| compound | space group | system | theory | remark | result |
|---|---|---|---|---|---|
| amorphous InGaZnO4 surface with an OH density of 6.9 nm⁻² | - | reaction O-H* + O-GaMe2* → (O)2GaMe* + CH4 (later ligand exchange; following O-H* + GaMe3 → O-GaMe2* + CH4; the grafted Ga is bonded to two O of the surface), 1.16 nm² surface cell | ωB97M-V//r2SCAN+rVV10 | not checked against measurements; one patch of a glass that a learned potential made | reaction energy (to the separated products, at the best site found) 0.39 eV |
| L12 Zr3In | - | r²SCAN geometry | HSE06 + Boltzmann transport with a constant relaxation time | the same calculation in r2SCAN missed its lab check on Hall coefficients for a constant mean free path | ordinary weak-field Hall coefficient at 295 K (negative if electron-like) 3.73 ×10⁻¹⁰ m³/C |
| SiMe3(NMe2) adsorbed on fluorinated bixbyite In2O3(111), with 3.4 bridging F per nm² | - | coverage 0.56 per nm², reacted: split into SiC4H12N (on O) and CH3 (on O), 1 Si-C bond opened | r2SCAN+rVV10 | not checked against measurements; electrons probably enter the slab's conduction band, so it's sensitive to the cell and method; other products may be lower | reactive adsorption energy from the gas (negative if exothermic) -0.61 eV |
| β-Si3N4(0001) surface with OH and NH densities of 6.0 and 6.0 nm⁻², respectively | - | reaction O-H* + Hf(MeCp)2Me2 → O-Hf(MeCp)Me2* + MeCpH (Hf(MeCp)2Me2 = dimethylbis(methylcyclopentadienyl)hafnium), surface cell area 1.50 nm², p = 10 Pa | transition-state theory on HSE06-D3(BJ)//r2SCAN+rVV10 | r2SCAN+rVV10 missed its lab check on sticking probabilities; a lower path may exist; the slab has a lower form; with estimated vibrations | log10 of the net rate per site in s⁻¹, ignoring competing reactions (150 °C) -13.3; log10 of the net rate per site in s⁻¹, ignoring competing reactions (250 °C) -11.1; log10 of the net rate per site in s⁻¹, ignoring competing reactions (350 °C) -9.6; log10 of the net rate per site in s⁻¹, ignoring competing reactions (450 °C) -8.5 |
| beta-Ga2O3 | C2/m | vacancy of O, in its lowest form at each charge | HSE06 | not checked against measurements | change in formation energy at a hydrostatic volume change of -1.5% (charge 0) -47 meV; change in formation energy at a hydrostatic volume change of +1.5% (charge 0) 36 meV; change in formation energy at -2% biaxial strain in the (001) plane (charge 0) -184 meV; change in formation energy at +2% biaxial strain in the (001) plane (charge 0) 138 meV; change in formation energy at -1% strain under uniaxial stress along [100] (charge 0) 41 meV; change in formation energy at +1% strain under uniaxial stress along [100] (charge 0) -48 meV |
| Be + Na system (two neutral atoms in free space) | - | spin treatment: unrestricted, state: lowest found | scalar-relativistic r2SCAN | - | expectation value of S² (0.05 Å apart) 3.75; expectation value of S² (0.07 Å apart) 0.76; expectation value of S² (0.1 Å apart) 0.76; expectation value of S² (0.125 Å apart) 3.76; expectation value of S² (0.15 Å apart) 3.75; expectation value of S² (0.2 Å apart) 3.75 |
| β-Ga2O3:Y (C2/m) with [Y] = 1.6×10²¹ cm⁻³ (4.17% of the Ga sites) | - | r2SCAN cell dimensions of the dopant-free crystal, periodic neutral dopants on 6-coordinate sites with O ligands, local point group m, spin-orbit effects excluded | HSE06 on r2SCAN geometries | not checked against measurements | shift of the valence band edge on doping (aligned at the host's cores) -0.016 eV; spectral weight kept by the valence band edge 94 %; share of the valence band edge on Y 0.4 %; shift of the conduction band edge on doping (aligned at the host's cores) 0.145 eV; spectral weight kept by the conduction band edge 94 %; share of the conduction band edge on Y 0.9 % |
| O on N's site in a stack of amorphous HfO2 and amorphous SiO2 between TiN(001) electrodes with 1.7 more O per nm² | - | 4.2 Å inside the electrode from interface 1 (with the amorphous HfO2), at a site bonded to 6 Ti, 8.6×10¹³ per cm² | PBEsol | one site in one model | Bader charge of the O atom -1.40 e |
| N on O's site in amorphous In-Ga-Zn oxide (In:Ga:Zn = 2:1:1) | - | at an O site originally bonded to Ga at 1.83 Å, Ga at 1.84 Å, Zn at 2.03 Å, Fermi level at the conduction band minimum, against ½N2 and ½O2 | HSE06 | a learned potential made the glass; not checked against measurements, and a related check on crystals missed; a single hole may be bound too weakly; one site in one model | formation energy (charge 0) 4.78 eV |
| the gas-phase silylation MoCl5 + SiH4 → Mo(SiH3)Cl4 + HCl | - | - | transition-state theory with Eckart tunneling on PBE0-D3(BJ)//ωB97X-D3(BJ) (ωB97X-V for some structures) | not checked against measurements | log10 of the rate constant in cm³ molecule⁻¹ s⁻¹ (100 °C, high-pressure limit) -23.2; log10 of the rate constant in cm³ molecule⁻¹ s⁻¹ (200 °C, high-pressure limit) -21.1; log10 of the rate constant in cm³ molecule⁻¹ s⁻¹ (300 °C, high-pressure limit) -19.6; log10 of the rate constant in cm³ molecule⁻¹ s⁻¹ (400 °C, high-pressure limit) -18.6 |
| gaseous Ir(acac)(C2H4)⁺ | - | cation of: (acetylacetonato)(ethylene)iridium | ωB97M-V//ωB97X-D3(BJ) | - | ground-state spin multiplicity 2 |
| In-Ga-Zn oxide (amorphous, 5:1:6 metal atomic ratio) | - | O atom (neighbours Zn at 1.97 Å (which has 3 O), Zn at 1.99 Å (4 O), Zn at 2.00 Å (4 O), In at 2.33 Å (6 O); 2.31 Å from the defect) at an O vacancy (charge +1; the missing O was bonded to 4 Zn; nearest metals Zn at 1.8 Å, Zn at 1.8 Å, Zn at 1.9 Å, Zn at 2.1 Å and Ga at 3.4 Å) | r2SCAN | a learned potential made the glass; it may ionize in a larger cell; this form is never the stable one in HSE06 | net s spin on the atom (in its PAW sphere) 0.005 electrons; net p spin on the atom (in its PAW sphere) 0.037 electrons |
| 4H-SiC (P63mc) with P on 0.781% of the Si sites (3.8×10²⁰ cm⁻³) | - | periodic array of neutral dopants, site beside 4 C (quasi-cubic), at the undoped r2SCAN lattice, site symmetry 3m, no spin-orbit coupling | LAK on r2SCAN geometries | the same calculation in HSE06 missed its lab check; another form is close in energy, and other methods may prefer it | computed change in the band gap on doping (between the host-like band edges) -0.027 eV |
| wurtzite GaN | P63mc | B on Ga's site next to interstitial N, charge +1, spin 1, about Cs symmetry, nucleus: Ga with 4 N at 1.96 to 2.03 Å, 3.37 Å from the atom with the most spin | r2SCAN on HSE06 geometries | - | quadrupole coupling eQVzz/h of ⁶⁹Ga -9.51 MHz; net spin on the atom (in its Voronoi cell) 0.002 electrons |
| Al(CH3)3* dissociation to Al(CH3)2* + CH3* on the Al termination of θ-CuAl2(001) at a precoverage of 8.2 Cl atoms nm⁻² | - | surface cell area 1.46 nm² | harmonic transition-state theory on r2SCAN+rVV10//rev-vdW-DF2 | the same calculation in rev-vdW-DF2 missed its lab check on clean surfaces' barriers; the surface itself rearranges; the layer rearranges into a higher form than its reference, and a lower one may exist; any barrier to entering the layer is left out; may be too fast, as any rise to the separated fragments isn't counted | log10 of the reaction probability per collision from the gas (300 °C, if the layer doesn't block it) -6.6 |
| one layer of pseudomorphic Ru on Ir(111) | - | - | PBEsol | the added element's arrangement is assumed | work function 5.30 eV |